Calculated properties

crystal, symmetry, system, functional, remark, result
ordered Hf0.5Zr0.5O2, Pc, "Ta_Hf, total magnetic moment 1 μB for q = 0 and 2 μB for q = -1", DFT-HSE06, such values missed their lab check, "relaxation energy (charge 0, from the geometry of charge -1) 0.84 eV; Huang Rhys factor (charge 0, from the geometry of charge -1) 15; effective phonon energy (charge 0, along the 0/-1 configuration coordinate) 47 meV; relaxation energy (charge -1, from the geometry of charge 0) 0.72 eV; Huang Rhys factor (charge -1, from the geometry of charge 0) 13; effective phonon energy (charge -1, along the 0/-1 configuration coordinate) 44 meV"
monoclinic zirconium oxide, P21/c, "Ru_Zr, charge -3, spin 1/2, about C1 symmetry, nucleus: Zr with 7 O at 2.12 to 2.30 Å and 1 Ru at 2.68 Å, 2.68 Å from the atom with the most spin", PBEsol on HSE06 geometries, hardly checked against measurements for such a metal; this charge is never the stable one; the isotropic part lacks core polarization, axial ⁹¹Zr hyperfine coupling b (A∥ = a + 2b) 0.93 MHz
"amorphous Si2N2O terminated with 1.7 NH2, 3.4 OH and 3.4 NH groups per nm²", -, "etch step (*O)Si(OH)3 + H2O(g) → *OH + Si(OH)4(g) (H2O breaking the last Si-O back bond; once the site has reacted with 2 H2O), initial coordination shell of the reacting Si: 4 O at 1.62, 1.63, 1.63 and 1.68 Å, scissile bond 1.68 Å, supercell area 1.18 nm²", transition-state theory on rev-vdW-DF2//r2SCAN+rVV10, "r2SCAN+rVV10 missed its lab check on barriers; a higher saddle may lie on the way; its edge-sharing tetrahedra may be unusually reactive; one patch of a glass that a learned potential made; one site of one small amorphous model; the surface is metastable, as it has a lower form", "log10 of the rate of crossing the barrier in s⁻¹ (from the gas at 1 Torr, per free site, 25 °C) -8.3; log10 of the rate of crossing the barrier in s⁻¹ (from the gas at 1 Torr, per free site, 250 °C) -3.9; log10 of the rate of crossing the barrier in s⁻¹ (from the gas at 1 Torr, per free site, 600 °C) -1.5; log10 of the rate constant of crossing the barrier in s⁻¹ (from the adsorbed state, 25 °C) -6.5; log10 of the rate constant of crossing the barrier in s⁻¹ (from the adsorbed state, 250 °C) 1.6; log10 of the rate constant of crossing the barrier in s⁻¹ (from the adsorbed state, 600 °C) 5.9"
the aqueous reaction HF + Ge(OH)(GeH3)2(OGeH3) → GeH3(OH) + GeF(OH)(GeH3)2, -, "undissociated molecules at 1 mol/L in pure water, no explicit solvent", PBE0-D3(BJ)/SMD//B3LYP-D4, checked against only a few measurements; the continuum hydrates HF too weakly, Gibbs energy of reaction at 25 °C -35.3 kJ/mol